According to DFT-r2SCAN, Mo [Im3̄m] (fully relaxed (001)[100] shear deformation) has a strain perpendicular to the slip plane at a shear strain of 1.4% of 0.0 %, a strain perpendicular to the slip plane at a shear strain of 3.5% of 0.0 %, a strain perpendicular to the slip plane at a shear strain of 7% of 0.1 %, a strain perpendicular to the slip plane at a shear strain of 10.5% of 0.2 %, a strain perpendicular to the slip plane at a shear strain of 14% of 0.3 % and a strain perpendicular to the slip plane at a shear strain of 17.5% of 0.7 %.